Simulation summary

Calculations on a Mo dopant on a Sn site in strontium tin oxide Sr2SnO4 in P4_2/ncm, #138 (site fraction 1/4) with LDA (remark: doubtful: differences from other cells or methods may come from unequal k-meshes, smearings or other settings) yield a largest spin moment on one atom of 0.950 μB. Calculations on a Mo dopant on a Cu site in CuSiO3 in Pmma, #51 (site fraction 1/6) with r²SCAN (remark: not the ground state; doubtful: the result may have an error that comes from the set-up or the analysis) yield a largest spin moment on one atom of 1.496 μB. Calculations on a Ta dopant on a Ca site in K2NiF4-type Ca2SiO4 (site fraction 1/10) with r²SCAN (remark: doubtful: two programs disagree under PBEsol) yield a largest spin moment on one atom of 1.413 μB. With HISS, we obtain for a (0 0 1)-oriented surface of iron bismuth fluoride FeBi2F8 in C2/m, #12 (8.8 Å thick film) a largest spin moment on one atom of 3.618 μB.